crystal & symmetry & case & method & remark & result \\
\hline
SiH2I2 adsorbed on Si-terminated TaSi2(10-12) & - & - & rev-vdW-DF2 & some starts fell apart, so it may be short-lived & shortest bond from adsorbate I to surface Ta 2.97 Å; shortest bond from adsorbate I to surface Si 3.06 Å; shortest bond from adsorbate Si to surface Si 2.36 Å; longest I-Si bond length within the adsorbate 2.92 Å; Si-H bond length within the adsorbate 1.49 Å \\
the gas-phase dissociative electron attachment e⁻ + InMe2Ph → InMe2 + Ph⁻ & - & - & PBE0-D3(BJ)//ωB97X-D3(BJ) & not checked against measurements & thermochemical threshold energy at 0 K 2.14 eV \\
In-doped anatase TiO$_{2}$ with 2 In substituting for Ti and 1 oxygen vacancy per 8 formula units & - & lowest-energy configuration found, zero stress, space group P1, axes of the ideal anatase cell with a ≤ b & r2SCAN+rVV10 & this method missed its lab check; the anatase cell is probably only metastable; the anatase cell is partly reconstructed & soft-mode frequency along a 231 cm-1; soft-mode frequency along b 127 cm-1; soft-mode frequency along c 231 cm-1; soft-mode share of the ionic permittivity along a 0.10; soft-mode share of the ionic permittivity along b 0.20; soft-mode share of the ionic permittivity along c 0.10 \\
Gd-substituted wurtzite Al$_{0.83}$Sc$_{0.17}$N (16.7% cation-site substitution) & - & fully relaxed, single Al$_{32}$Sc$_{8}$Gd$_{8}$N$_{48}$ SQS & PBEsol & the same calculation in r2SCAN+rVV10 missed its lab check & optical permittivity perpendicular to c 5.70; optical permittivity along c 5.87 \\
CaF2 & Fm-3m & fluorite-type structure, in tension along [100], other stresses relaxed & r2SCAN & - & true tensile stress (at 1% tensile strain) 1.49 GPa; true tensile stress (at 2.5% tensile strain) 3.67 GPa; true tensile stress (at 5% tensile strain) 7.18 GPa; true tensile stress (at 7.5% tensile strain) 10.6 GPa; true tensile stress (at 10% tensile strain) 13.8 GPa \\
TaP & I4$_{1}$md & freestanding (112) thin film (t = 1.74 nm), 16 atomic layers thick, inequivalent surfaces, Ta termination on top, current in the [1$\bar{1}$0] direction at 300 K & r2SCAN & not checked against measurements; magnetic here, unlike the bulk, perhaps spuriously; functionals differ widely on its moments & ballistic conductance per width (Fermi level shifted by -0.2 eV) 1.44 G₀/nm; ballistic conductance per width (Fermi level shifted by -0.1 eV) 1.98 G₀/nm; ballistic conductance per width (Fermi level shifted by +0.1 eV) 3.06 G₀/nm; ballistic conductance per width (Fermi level shifted by +0.2 eV) 3.36 G₀/nm \\
CH$_{3}$C(CH)CHC(CH$_{2}$)CH$_{3}$* on Ru(10$\bar{1}$5) & - & - & rev-vdW-DF2 & - & shortest bond from adsorbate C to surface Ru 2.10 Å; shortest bond from adsorbate H to surface Ru 1.78 Å; C-H bond length within the adsorbate 1.24 Å; longest C-C bond length within the adsorbate 1.52 Å \\
F⁻ formation from gas-phase SnF(NH$_{2}$)⁻ by neutral loss of Sn(NH$_{2}$) & - & - & ωB97M-V//ωB97X-D3(BJ) & not checked against measurements & dissociation energy at 0 K 2.44 eV \\
amorphous In-Ga-Zn-O (In:Ga:Zn = 1:1:2) & - & In atom (with a share of the trapped electrons; neighbours O at 2.12, 2.16, 2.19 and 2.48 Å; nearest metal Zn at 2.58 Å; 1.81 Å from the defect) at an O vacancy (charge 0; the missing O was bonded to 3 In and 1 Zn; nearest metals In at 1.8 Å, Zn at 1.8 Å, In at 2.2 Å, In at 2.9 Å and Zn at 3.7 Å) & r2SCAN & a learned potential made the glass & gain of s electrons in the atom's sphere (relative to the same atom without the defect) 0.13 \\
Sb-substituted wurtzite GaN (25% cation-site substitution) & - & fully relaxed, single Ga$_{36}$Sb$_{12}$N$_{48}$ SQS & r2SCAN+rVV10 & not checked against measurements; functionals disagree widely & electromechanical coupling kt² 0.2 % \\
MoF$_{6}$ on clean monoclinic HfO$_{2}$($\bar{1}$11) & - & intact molecule, surface coverage 0.76 nm^-2 & r2SCAN+rVV10 & at best metastable, as a reacted form is lower in r2SCAN+rVV10 & shortest bond from adsorbate F to surface Hf 2.11 Å; shortest bond from adsorbate Mo to surface O 1.84 Å; largest change in Mo-F bond length on adsorption 0.280 Å \\
the gas-phase ion-pair formation e⁻ + Cu(acac)(C2H4) → Cu(acac)⁻ + C2H4⁺ + e⁻ & - & acac: acetylacetonato & ωB97M-V//ωB97X-D3(BJ) & not checked against measurements & thermochemical threshold energy at 0 K 11.43 eV \\
Er-doped tetragonal (P42/nmc) ZrO$_{2}$ with Er on 6.25% of cation sites and compensating vacancies on 1.56% of O sites & - & fully relaxed, single Zr$_{30}$Er$_{2}$O$_{63}$ SQS & r2SCAN+rVV10 & this method missed its lab check & mean static permittivity (at fixed strain) 40.9; lowest principal static permittivity (at fixed strain) 20.7; middle principal static permittivity (at fixed strain) 50.5; highest principal static permittivity (at fixed strain) 51.4 \\
bixbyite In$_{2}$O$_{3}$ & Ia$\bar{3}$ & migration of the Ge interstitial, path: the lowest for long-range travel, charge +4 & PBEsol & depends on the cell's size; a rival form or path lies close; not checked against measurements & lowest principal value of the saddle's elastic dipole less the ground state's orientation average (positive if it expands the crystal) -19.1 eV; middle principal value of the saddle's elastic dipole less the ground state's orientation average (positive if it expands the crystal) 0.4 eV; highest principal value of the saddle's elastic dipole less the ground state's orientation average (positive if it expands the crystal) 6.3 eV \\
Mg/Ti co-doped rocksalt AlN with 12.5% Mg and 12.5% Ti on the cation sites & - & fully relaxed, single Al$_{36}$Mg$_{6}$Ti$_{6}$N$_{48}$ SQS & r2SCAN+rVV10 & - & volume per cation site 17.20 Å³ \\
fcc Ir & - & - & r2SCAN+rVV10 & - & change in relaxed volume from rev-vdW-DF2's -1.9 % \\
the gas-phase ligand exchange MoOF4 + AlI3 → MoOF3I + AlFI2 & - & - & PW6B95-D3(BJ)//ωB97X-D3(BJ) & not checked against measurements & reaction enthalpy at 298 K -13.7 kJ/mol \\
the aqueous cleavage of the Si-Si bond of SiF-Si at a corner of a ten-atom cage cut from silicon and capped with H, as on a (111) face (a cluster model of silicon) by HF & - & 3 further explicit waters, etchant at 1 mol/L, associative path & ωB97M-V/C-PCM//B3LYP-D4 & this method missed its lab check & Gibbs energy of the reactant complex relative to the separated reactants (25 °C) 33.7 kJ/mol; Gibbs energy of the first transition state relative to the separated reactants (Si-F forms and 2 H transfers, 25 °C) 70.5 kJ/mol; Gibbs energy of the first intermediate relative to the separated reactants (adduct, 25 °C) 69.9 kJ/mol; Gibbs energy of the second intermediate relative to the separated reactants (with the bond broken and a new group on the center, 25 °C) 102.4 kJ/mol; Gibbs energy of the third transition state relative to the separated reactants (H transfer, 25 °C) 117.3 kJ/mol; Gibbs energy of the product complex relative to the separated reactants (25 °C) -54.1 kJ/mol \\
polar orthorhombic (Pca21) HfO2 with Cd on 3.12% of the cation sites and compensating vacancies on 1.56% of the O sites & - & stress-free, one quasi-random Hf31CdO63 cell, lowest unconstrained path found for polarization reversal in 32 formula units & r2SCAN & not checked against measurements & switching barrier 58.7 meV per formula unit \\
solid Bi(Me)3 & - & molecular solid, P$\bar{1}$, 2 f.u. per primitive cell & rev-vdW-DF2 & this method missed its lab check on differences between like compounds & change in zero-point energy on sublimation -1.7 kJ/mol \\
reaction 1/2 RuSi(s) + SiH3N(CH3)2(g) → 1/4 Ru2Si3(s) + 1/4 Si3N4(s) + 1/2 H2(g) + 2 CH4(g) & - & - & optB88-vdW//rev-vdW-DF2 & not checked against measurements & electronic reaction energy -3.28 eV; reaction free energy with each gas at 1 bar (200 °C) -3.95 eV; reaction free energy with each gas at 1 bar (300 °C) -4.08 eV; reaction free energy with each gas at 1 bar (400 °C) -4.22 eV \\
a-SiO$_{2}$ with an OH site density of 4.1 sites/nm² & - & reaction OH* + triazole → C2H2N3* + H2O (triazole = 1,2,4-triazole), simulation cell cross-section 1.45 nm² & r2SCAN+rVV10 & one patch of a glass that a learned potential made; the slab has a lower form & length of the new Si-N bond in the product 1.76 Å \\
Ni(CO)4 adsorbed on Ni/Si-terminated NiSi(111) & - & - & optB88-vdW//rev-vdW-DF2 & the same calculation in rev-vdW-DF2 missed its lab check on binding energies; some starts fell apart, so it may be short-lived & harmonic free energy of adsorption at 10 Pa (200 °C) 0.33 eV; harmonic free energy of adsorption at 10 Pa (300 °C) 0.62 eV; harmonic free energy of adsorption at 10 Pa (400 °C) 0.91 eV \\
wurtzite AlN & P63mc & Mn migration by the interstitial mechanism, path: the lowest for long-range travel within one plane, charge +2 & r2SCAN & not checked against measurements & migration barrier 1.26 eV; migration volume (positive if pressure raises the barrier) 2.3 Å³ \\